HfMn3Ti2V6 [#71] by HSE06 -> N(E) within ~0.4 eV of E_F 0.667 states/eV per atom
ordered MnRu2Al1.5In1.5 [#139] by r2SCAN -> N(E) within ~0.4 eV of E_F 0.445 states/eV per atom, DOS spin polarization near E_F -28.88 %, maximum atom-resolved spin moment 3.651 μB
AlAu2CaMg [#22] by PBEsol -> N(E) within ~0.4 eV of E_F 0.465 states/eV per atom
GePbY [#6] by WC (remark: doubtful) -> N(E) within ~0.4 eV of E_F 0.455 states/eV per atom
Ba2Ca6La3Sr [#107] by PBEsol -> N(E) within ~0.4 eV of E_F 1.500 states/eV per atom
ordered Ba0.5Sr0.5Bi5 [#12], [010]–[100] shear strain: +4.5% by HISS (remark: doubtful: it relaxed to a cell whose proportions differ from the given one's by over 8%) -> N(E) within ~0.4 eV of E_F 0.343 states/eV per atom, strain energy E_s 2.688 meV atom⁻¹, σ_shear 0.557 GPa
In3SSbSe [#63] by WC -> N(E) within ~0.4 eV of E_F 0.328 states/eV per atom
ordered SrZn1.5Cd0.5GeSi [#5] by r2SCAN+SOC -> N(E) within ~0.4 eV of E_F 0.188 states/eV per atom
Al2Pt [#140], fixed Al2Cu cell by HSE06 -> N(E) within ~0.4 eV of E_F 0.274 states/eV per atom
ScTi [#187], 3/3 superlattice by r2SCAN -> N(E) within ~0.4 eV of E_F 1.055 states/eV per atom, DOS spin polarization near E_F -4.96 %, maximum atom-resolved spin moment 0.563 μB
Co2Ir2Ni [#8] by r2SCAN+rVV10 -> N(E) within ~0.4 eV of E_F 1.014 states/eV per atom, DOS spin polarization near E_F -22.64 %, maximum atom-resolved spin moment 2.074 μB
SrCu3S4 [Cmmm] by TM -> N(E) within ~0.4 eV of E_F 0.318 states/eV per atom